Calculated properties

Ag2ZnSiO4 (space group Pc), Ru substituting for Ag (site 2 of 2), 25% Ru by r2SCANh → calculated width of the largest electronic gap close to EF 1.714 eV, calculated gap between the highest occupied and lowest unoccupied levels 1.714 eV, M_tot per cell 3 μB, largest single-site spin moment (m_max) 2.561 μB
CaAg₂Ga (space group No. 62) by MACE-MPA-0 (machine-learned potential) → ΔEf -0.33 eV/atom
BaPt2In (space group P63/mmc) by DFT (r2SCAN) → average volume per atom 26.0 A^3/atom
MgSc₃Au₂ (space group No. 26), Sn_Mg, 1 in every 4 substituted by DFT (r2SCAN) → density of states within about 0.4 eV of the Fermi energy 0.611 states/eV per atom
MoCuAl₄ (space group No. 123), (101) surface plane, 6.7 Å thick film by DFT (r2SCAN) (remark: doubtful: the cells may differ in a second way, such as a distortion that only some of them made, so their differences needn't come from the stated change) → surface energy γ 1.07 J/m^2
La2BiO2 (space group I4/mmm), Mo substituting for Bi, 1 in 5 by DFT-PBEsol → density of states within about 0.4 eV of the Fermi energy 0.220 states/eV per atom, near-EF spin polarization -24.16 %, M_tot per cell 3.885 μB, largest single-site spin moment (m_max) 3.333 μB
AuAgCuIn (space group No. 156), (11-20) surface plane, 6.0 Å thick film by DFT (r2SCAN) → calculated Eg 0.00 eV
molybdenum tetrachloride (space group No. 12) by MS2 (remark: doubtful: it includes the strain energy of another functional's geometry) → ΔEf -0.89 eV/atom; vs experiment: formation enthalpy -504.2 kJ/mol (monoclinic, 298 K)
SrCaAuO₂Cl (space group No. 10) by SevenNet-l3i5 (machine-learned potential) → bulk modulus B0 55 GPa
LaNiBi (space group No. 216) by SCAN → calculated width of the largest electronic gap close to EF 0.516 eV, calculated gap between the highest occupied and lowest unoccupied levels 0.516 eV
A15 V₃Sn, Ti_Sn, 1 in every 8 substituted by DFT (r2SCAN) → length of lattice vector a 4.924 Å, average bond length at the dopant site (12 nearest neighbors) 2.696 Å, relative variation of the volume per atom -0.693 %
LaZr₇Si₄ (space group No. 71), two solute atoms near each other by rev-vdW-DF2 (remark: doubtful: it includes the strain energy of another functional's geometry) → E_int of the pair (< 0 for attraction) -0.186 eV
BaSrSe2O6 (space group R-3), neutral H interstitial, 30-atom cell, from the pure elements by DFT (r2SCAN) → E_f 0.52 eV
Al3NAsSb (space group Cm), neutral Al vacancy (site 1 of 6), 36-atom cell by DFT (r2SCAN) → density of states within about 0.4 eV of the Fermi energy 0.160 states/eV per atom
α-tellurium dioxide, Bi_Te, 1 in every 8 substituted by DFT-PBEsol (remark: doubtful) → M_tot per cell 0.498 μB, largest single-site spin moment (m_max) 0.034 μB
MgSc₂TaN₄ (space group No. 10), v_N× (next to 2 Mg, 3 Sc and 1 Ta), 32 atoms per supercell by DFT (r2SCAN) → density of states within about 0.4 eV of the Fermi energy 0.186 states/eV per atom